Calculated properties

GW (G0W0@r2SCAN) gives cubic AlGa3P4 [P-43m, no. 215] a computed E_g^dir of 2.49 eV, a Z(VBM) of 0.78, a renormalisation factor Z at the conduction-band minimum of 0.80, a computed E_g^SOC of 2.43 eV and a computed minimum direct band gap with spin-orbit coupling of 2.47 eV.
HSE06 hybrid DFT predicts that Cs4HBr2Cl [P2/m] has a computed E_g^dir of 4.47 eV and a computed E_g^SOC of 4.35 eV.
HSE06 hybrid DFT predicts that monoclinic NpDy2K2Se6 [C2/m, no. 12] (remark: 4f levels left out) has a computed E_g^dir of 2.56 eV.
HSE06 hybrid DFT gives K7Nb(SO4)6 [R-3] a computed E_g^dir of 4.50 eV and a computed E_g^SOC of 4.46 eV.
HSE06 hybrid DFT gives Rb3As2Br6Cl3 [P-3m1] a computed E_g^dir of 2.61 eV and a computed E_g^SOC of 2.58 eV.
r2SCAN+U predicts that K2Co3F8 [C2/m] has a computed E_g^dir of 3.76 eV.
HSE06 hybrid DFT gives tetragonal CeCs2Se2Cl2 [I4/mmm, no. 139] a computed E_g^dir of 0.99 eV, a computed E_g^SOC of 0.77 eV and a computed minimum direct band gap with spin-orbit coupling of 0.77 eV.
GW (G0W0@HSE06) gives ScTi2O5 [Cc] a computed E_g^dir of 1.76 eV, a computed E_g^SOC of 1.71 eV, a magnitude of the valence-band-edge exchange splitting of 3.77 eV, an energy separation between the spin-up and spin-down conduction band minima of 0.00 eV, a Z(VBM) of 0.71 and a renormalisation factor Z at the conduction-band minimum of 0.74.